Calculated properties

Crystal	Symmetry	Functional	Formation energy [eV/atom]
VCrPt₆	P4/mmm	DFT-PBEsol	-0.36